Computed values

| Crystal | Symmetry | Case | Functional | Remark | Result |
|---|---|---|---|---|---|
| YAlGe | I4/mmm, #139 | Cd substituting for Al, 1 out of 10 | TM | - | density of states within about 0.4 eV of the Fermi level 0.403 states/eV per atom |
| Mg4Se2I3Br | Cm, #8 | - | rVV10 | - | hole mass (harmonic mean over directions) 0.555 m_e; shear modulus (Hill average) 14.19 GPa; Young's modulus (Hill average) 36.20 GPa; highest zone-centre vibration of the computed cell 302.4 cm⁻¹; energy of mixing from Mg2SeI2 and Mg2SeBr2 in the P-3m1 structure 3.220 meV/atom; Poisson's ratio (Hill average) 0.275 |
| MgY2Pd3Al4 | P-4m2, #115 | neutral Kr interstitial defect, 30 atoms per supercell | PBEsol | - | density of states within about 0.4 eV of the Fermi level 0.506 states/eV per atom |
| HfRuFeGa | F-43m | (110) surface, 8.6 Å film | r2SCAN | - | magnetic moment 0.4 μB/atom |
| Au2Bi3 | P63/mmc, #194 | (0001)-oriented surface, slab thickness = 13.3 Å | r2SCAN+SOC | - | work function 4.2 eV |
| YAsTe | P4/nmm, #129 | neutral Y-on-Te antisite defect, 48 atoms per supercell | MS-PBEl | doubtful: the cells may differ in a second way, such as a distortion that only some of them made, so their differences needn't come from the stated change | density of states within about 0.4 eV of the Fermi level 0.210 states/eV per atom |
| SrLaCo | Cmcm, #63 | (001)-oriented surface, slab thickness = 9.8 Å | HSE06 | - | work function 2.2 eV |
| AgAuSnTiTe4 | C2, #5 | - | M06-SX | - | computed band gap 0.7 eV |
| Hf2TiSi2 | P4/mbm | (101) surface, 11.3 Å film | r2SCAN | - | density of states within about 0.2 eV of the Fermi level 0.804 states/eV per atom |
| LaYCu2O4 | P-3m1, #164 | (11-20)-oriented surface, slab thickness = 3.7 Å | HSE06 | - | computed band gap 3.7 eV |
| Ag3Cu7 | Pmmm, #47 | (110)-oriented surface, slab thickness = 8.1 Å | PBEsol | doubtful: the cells may differ in a second way, such as a distortion that only some of them made, so their differences needn't come from the stated change | surface energy 1.4 J/m2 |
| Ti2Si3 | Fmmm, #69 | As substituting for Si (site 1 of 2), 1 out of 18 | optB88-vdW | - | density of states within about 0.4 eV of the Fermi level 0.398 states/eV per atom |